Simulation summary

## Sc4Te5S in P-1
r²SCAN results
mean interatomic distance between tellurium and its 4 nearest neighbouring atoms: 2.920 Å